When a neutral Pb monovacancy (V(Pb)) in dugganite-type Mn3Pb3P2TeO14 (46-atom supercell) is calculated with PBEsol (remark: not the ground state), the total spin magnetic moment of the cell is 28 μB and the largest on-site spin moment is 4.062 μB. When Ru substituting for Nb (Ru(Nb)) in fergusonite NbYO4 (substitution level 1/4) is calculated with r2SCAN, the total spin magnetic moment of the cell is 0.998 μB and the largest on-site spin moment is 0.662 μB. We ran LDA on Sb substituting for Si (Sb(Si)) (site 2 of 2) in pseudowollastonite-type SrSiO3 (substitution level 1/6) and found that its total spin magnetic moment of the cell is 1 μB and its largest on-site spin moment is 0.240 μB. We ran BLYP on Ni substituting for Tl (Ni(Tl)) (site 1 of 2) in rhombohedral Tl2ScRbCl6 [R3] (substitution level 1/6) and found that its total spin magnetic moment of the cell is 1 μB and its largest on-site spin moment is 0.939 μB. When a neutral Cd vacancy in CdSnSiO5 [C2/c] (48-atom cell) is calculated with r2SCAN, the total spin magnetic moment of the cell is 2 μB and the largest on-site spin moment is 0.823 μB. When Re substituting for Si (Re(Si)) (site 4 of 5) in 15R-SiC (substitution level 1/35) is calculated with OFR2, the total spin magnetic moment of the cell is 1 μB and the largest on-site spin moment is 0.750 μB. When a neutral Cl monovacancy (V(Cl)) in zincblende LiCl (54-atom supercell) is calculated with MS0, the total spin magnetic moment of the cell is 1 μB and the largest on-site spin moment is 0.011 μB. We ran AK13 on Au substituting for Ti (Au(Ti)) in ramsdellite-type TiO2 (substitution level 1/8) and found that its total spin magnetic moment of the cell is 1 μB and its largest on-site spin moment is 0.365 μB. When neutral interstitial Sb (Sb(i)) in trigonal TlCaSbCl6 [P312] (27-atom supercell) is calculated with PBEsol, the total spin magnetic moment of the cell is 1 μB and the largest on-site spin moment is 0.298 μB. When N substituting for O (N(O)) (4-fold site) in pyroxene MnNaGe2O6 (with 8.33% nitrogen) is calculated with r2SCAN+rVV10, the total spin magnetic moment of the cell is 7 μB and the largest on-site spin moment is 3.456 μB. We ran mBJ on a neutral Si monovacancy (V(Si)) (site 4 of 6) in monoclinic SnGe3Si6 [Cm] (30-atom supercell) (remark: doubtful: the moment doesn't fit the electron count, so bands are partly filled on this k-mesh) and found that its total spin magnetic moment of the cell is 0.606 μB and its largest on-site spin moment is 0.084 μB. We ran AK13 on Ta substituting for W in Mg3WN4 [Pmn21] (1 in 4) and found that its total spin magnetic moment of the cell is 1 μB and its largest on-site spin moment is 0.201 μB. When Ga substituting for Sn in Cs2SnCl3Br [I4mm] (1 in 5) is calculated with vdW-DF2 (remark: doubtful), the total spin magnetic moment of the cell is 0.000 μB and the largest on-site spin moment is 0.000 μB. When Ge substituting for In (Ge(In)) in trigonal Al5InSb6 [P3m1] (substitution level 1/4) is calculated with LDA (remark: doubtful), the total spin magnetic moment of the cell is 0.383 μB and the largest on-site spin moment is 0.075 μB. We ran r2SCAN on a neutral O monovacancy (V(O)) (site 4 of 4) in tetragonal Ti3Sr2BaO9 [P4/mmm] (30-atom supercell) (remark: doubtful: the moment doesn't fit the electron count, so bands are partly filled on this k-mesh) and found that its total spin magnetic moment of the cell is 1.342 μB and its largest on-site spin moment is 0.139 μB. When Cd substituting for Co (Cd(Co)) in cubic Laves phase Co2Ti (substitution level 1/16) is calculated with PBEsol (remark: doubtful), the total spin magnetic moment of the cell is 0.486 μB and the largest on-site spin moment is 0.051 μB. We ran r2SCAN on a neutral Pt vacancy (site 3 of 5) in MoCoPt14 [P4/mmm] (32-atom cell) (remark: doubtful) and found that its total spin magnetic moment of the cell is 9.256 μB. When Cd substituting for Al (4-fold site) in θ-Al2O3 [C2/m] (1 in 16) is calculated with r2SCAN+rVV10 (remark: doubtful: the cell isn't fully relaxed), the total spin magnetic moment of the cell is 1 μB and the largest on-site spin moment is 0.340 μB. When Se substituting for Cl (Se(Cl)) (site 2 of 3) in triclinic MoSCl3 [P-1] (substitution level 1/24) is calculated with LDA, the total spin magnetic moment of the cell is 7 μB and the largest on-site spin moment is 0.914 μB. We ran r2SCAN on B substituting for Si (B(Si)) in monoclinic HfSnSi2O7 [C2] (with 16.7% boron) and found that its total spin magnetic moment of the cell is 1 μB and its largest on-site spin moment is 0.229 μB. When Te substituting for Br (Te(Br)) (next to 2 Mg and 1 Ni) in monoclinic NiMg2Br6 [C2/m] (substitution level 1/18) is calculated with TASK, the total spin magnetic moment of the cell is 4.999 μB and the largest on-site spin moment is 1.568 μB. When Zn substituting for Fe (Zn(Fe)) in tetragonal AlFe2Ge [P4/mmm] (substitution level 1/16) is calculated with PBEsol (remark: doubtful: two programs disagree under PBEsol), the total spin magnetic moment of the cell is 0.000 μB. When Nb substituting for Ge in ilmenite-type MgGeO3 [R-3] (1 in 8) is calculated with rSCAN, the total spin magnetic moment of the cell is 1 μB and the largest on-site spin moment is 0.787 μB. When Zn substituting for Mn (Zn(Mn)) in monoclinic Mn2SrF6 [C2/m] (substitution level 1/8) is calculated with r2SCAN (remark: not the ground state), the total spin magnetic moment of the cell is 35 μB and the largest on-site spin moment is 4.373 μB. We ran r2SCAN+D3(BJ)-ATM on a neutral P vacancy (site 3 of 4) in Al5P4Sb [Cm] (50-atom cell) and found that its total spin magnetic moment of the cell is 1 μB and its largest on-site spin moment is 0.124 μB. When Sb substituting for Te (Sb(Te)) in cubic Na3TeH [Pm-3m] (substitution level 1/8) is calculated with r2SCAN, the total spin magnetic moment of the cell is 1 μB. We ran r2SCAN on Ti substituting for Lu (Ti(Lu)) in perovskite LuLaO3 (substitution level 1/8) and found that its total spin magnetic moment of the cell is 1 μB and its largest on-site spin moment is 0.707 μB. When Mo substituting for Y (Mo(Y)) in hexagonal Y2O3 [P-3m1] (substitution level 1/12) is calculated with PBEsol, the total spin magnetic moment of the cell is 3.002 μB. We ran BEEF-vdW on Mn substituting for Y in Y2C3N6 [C2/m] (25% Mn) and found that its total spin magnetic moment of the cell is 4 μB and its largest on-site spin moment is 3.847 μB. When Cu substituting for Ni (Cu(Ni)) in tetragonal NiFe2Mn [P4mm] (substitution level 1/9) is calculated with r2SCAN (remark: doubtful), the total spin magnetic moment of the cell is 80.09 μB. When Ru substituting for Si (Ru(Si)) in K2NiF4-type Ca2SiO4 (substitution level 1/5) is calculated with PBEsol (remark: doubtful: the cell isn't fully relaxed), the total spin magnetic moment of the cell is 2 μB and the largest on-site spin moment is 1.079 μB. We ran WC on Zn substituting for Al in AlSnO3 [P-31m] (1 in 6) and found that its total spin magnetic moment of the cell is 0.999 μB and its largest on-site spin moment is 0.138 μB.